Computed values

Task: estimate the transition-state theory on r2SCAN+rVV10 (no better than guessing on published processes) result for the initial uptake of (cyclopentadienyl)tris(dimethylamido)hafnium after the inhibitor butanethiol (100 Pa; a layer with a one-molecule gap in each cell wherever it stays) on Cu(111) (clean) vs. a-SiO2 (4.1 OH nm⁻²) (precursor supplied at 10 Pa) (remark: this method missed its lab check on sticking probabilities; first steps on ideal surfaces, not a film's selectivity; one patch of a glass that a learned potential made; the slab has a lower form; this approach missed its lab check on selectivity; uptake on Cu(111) is rough).
Answer: log10 of the Cu(111)/SiO2 uptake rate ratio at 150 °C -30.9 and log10 of the Cu(111)/SiO2 uptake rate ratio at 250 °C -26.2